{"formula": "MoRe", "sg": "Cmm2", "xc": "PW91", "density of states within about 0.2 eV of the Fermi level [states/eV per atom]": 0.924}
{"formula": "GaIn₃S₂Se₂", "sg": "P3m1", "case": "-1.5% biaxial strain in the (0001) plane", "xc": "PBE+D3(BJ)", "lattice constant a [Å]": 3.816, "lattice constant c [Å]": 16.44, "density [g/cm³]": 5.096, "mean distance to the nearest neighbour [Å]": 2.540, "shortest distance from Ga to its first shell of neighbours [Å]": 2.422, "longest distance from Ga to its first shell of neighbours [Å]": 2.615}
{"formula": "TeSe11", "sg": "C2", "case": "+2.4% biaxial strain in the (001) plane", "xc": "GLLB-SC", "calculated smallest direct gap [eV]": 1.096}
{"formula": "LaO₄RbTi", "sg": "I4mm", "case": "-0.8% biaxial strain in the (100) plane", "xc": "GGA-PBEsol", "volume [Å³ per atom]": 16.0}
{"formula": "GeMoSi₅W₂", "sg": "Cm", "case": "+2% biaxial strain in the (100) plane", "xc": "GGA-PBEsol", "volume [Å³ per atom]": 14.1}
{"formula": "AlBP₂", "sg": "P-4m2", "xc": "MACE-MPA-0 (machine-learned potential)", "volume [Å³ per atom]": 15.8}
{"formula": "Co₆Eu₁₂In", "sg": "Im-3", "xc": "PBE+U", "calculated gap between filled and empty bands at the mesh's k-points, which can be wider than the band gap (0 if under 0.1 eV) [eV]": 0.00}
{"formula": "Cs5RbBr6", "sg": "P2/m", "xc": "GGA-PBE", "mean electron effective mass [electron masses]": 0.33}